Relaxed structures from a DFT study of the gas-phase oxidative addition RuH2(PF3)3 + CH3OH → RuH3(CH3O)(PF3)3

They can include metastable forms and fragments. Learned potentials proposed many of the starting structures.

A free molecule (1 C, 9 F, 6 H, 1 O, 3 P and 1 Ru atoms, quintet), relaxed in ωB97X-D3(BJ):
21
pbc="F F F"
Ru -0.016 -0.345 0.161
C -0.031 2.483 -1.151
H -1.01 2.338 -1.644
H -0.001 3.5 -0.724
H 0.758 2.394 -1.918
O 0.166 1.537 -0.136
F -3.457 0.682 0.109
P -2.514 -0.195 -0.781
F -3.207 0.073 -2.174
F -3.149 -1.593 -0.502
F 2.565 -2.097 -1.324
P 2.47 -0.713 -0.608
F 3.963 -0.651 -0.093
F 2.646 0.235 -1.839
F 0.076 0.136 3.551
P 0.583 -0.996 2.602
F -0.342 -2.165 3.057
F 1.857 -1.413 3.445
H -0.402 -1.921 -0.013
H 0.264 -0.833 -1.399
H -1.218 -0.456 1.381

The reactants' complex (1 C, 9 F, 6 H, 1 O, 3 P and 1 Ru atoms, singlet), relaxed in ωB97X-D3(BJ):
21
pbc="F F F"
Ru 0.146 0.324 0.158
F -2.46 1.593 -1.492
P -1.843 1.27 -0.09
F -2.121 2.657 0.57
F -3.077 0.495 0.511
F 0.151 -2.029 -2.114
P 0.486 -0.513 -1.873
F 1.933 -0.517 -2.463
F -0.238 0.071 -3.133
F 2.263 2.233 -1.313
P 1.332 2.071 -0.067
F 2.39 2.39 1.027
F 0.658 3.48 -0.124
H 0.107 0.83 1.712
H 1.601 -0.285 0.581
C 0.062 -2.599 1.35
H 0.71 -2.892 0.515
H 0.682 -2.23 2.18
H -0.545 -3.461 1.666
O -0.798 -1.558 0.857
H -1.436 -1.328 1.542
